InSb-I by optB88-vdW → ΔE (vs. P4/mmm phase) -190.8 meV/atom